Computed values

PET-MAD-S 1.6 (machine-learned potential) gives HfZrTi6N8 (P2/m) a Voigt–Reuss–Hill shear modulus of 148.3 GPa, a VRH Young's modulus of 369.9 GPa, a Γ-point frequency of the computational cell's topmost phonon branch of 562.5 1/cm, a ΔH_mix relative to ZrTi₃N₄ (R-3m) and HfTi₃N₄ (R-3m) of -0.397 meV atom⁻¹, a Poisson's ratio (Voigt–Reuss–Hill average) of 0.247 and an aggregate compressional wave velocity VP of 8.024 km/s. DFT (PBE) gives PdPb₂Sn₂ (#13) a shortest interatomic distance d_min of 2.797 Å. mBJ gives K₄MnZnTe₄ (#23) a net magnetic moment μ of 0.50 Bohr magnetons per atom. DFT (PBEsol) gives a (11-20) slab of Mg₃STe₂ (#156) (4.4 Å thick film) a surface energy of 0.30 J/m^2.